{"compound": "MoTe2", "space_group": "Pmn21", "method": "r2SCAN+rVV10", "average Bader charge of Mo [e]": 0.65, "average Bader charge of Te [e]": -0.32}
{"compound": "CaZn2Sn2", "space_group": "C2/m", "method": "r2SCAN", "average Bader charge of Ca [e]": 1.43, "average Bader charge of Zn [e]": -0.09, "average Bader charge of Sn [e]": -0.62}
{"compound": "Na₂Tl₂MnO₆", "space_group": "C2/m", "method": "r2SCAN", "average Bader charge of Na [e]": 0.88, "average Bader charge of Tl [e]": 1.53, "average Bader charge of Mn [e]": 1.98, "average Bader charge of O [e]": -1.13}
{"compound": "TiPd₆Ag", "space_group": "P4/mmm", "method": "r2SCAN", "average Bader charge of Ti [e]": 1.62, "average Bader charge of Pd [e]": -0.29, "average Bader charge of Ag [e]": 0.13}
{"compound": "La₅PdAu₂", "space_group": "Pbam", "method": "r2SCAN", "average Bader charge of La [e]": 1.11, "average Bader charge of Pd [e]": -1.73, "average Bader charge of Au [e]": -1.90}
{"compound": "Cr₃₂N₃", "space_group": "P2/m", "method": "r2SCAN", "average Bader charge of Cr [e]": 0.15, "average Bader charge of N [e]": -1.64}
{"compound": "RbLiCu₂(SO₄)₂(OH)·H₂O", "space_group": "Cm", "method": "r2SCAN+U", "average Bader charge of Rb [e]": 0.90, "average Bader charge of Li [e]": 0.90, "average Bader charge of Cu [e]": 1.04, "average Bader charge of H [e]": 0.63, "average Bader charge of S [e]": 4.05, "average Bader charge of O [e]": -1.39}
{"compound": "Sr₂GaAl₂", "space_group": "C2/m", "method": "r2SCAN", "average Bader charge of Sr [e]": 1.32, "average Bader charge of Ga [e]": -1.99, "average Bader charge of Al [e]": -0.32}
{"compound": "Y₂CuAg", "space_group": "Fm-3m", "method": "r2SCAN", "average Bader charge of Y [e]": 1.55, "average Bader charge of Cu [e]": -1.45, "average Bader charge of Ag [e]": -1.66}
{"compound": "BaPd₄P₂", "space_group": "Cmmm", "method": "r2SCAN", "average Bader charge of Ba [e]": 1.38, "average Bader charge of Pd [e]": -0.15, "average Bader charge of P [e]": -0.38}
{"compound": "Ag₃TaSe₄", "space_group": "P-43m", "method": "r2SCAN+rVV10", "average Bader charge of Ag [e]": 0.27, "average Bader charge of Ta [e]": 1.73, "average Bader charge of Se [e]": -0.63}
{"compound": "Sr6Al2Bi", "space_group": "Immm", "method": "r2SCAN", "average Bader charge of Sr [e]": 1.11, "average Bader charge of Al [e]": -2.00, "average Bader charge of Bi [e]": -2.18}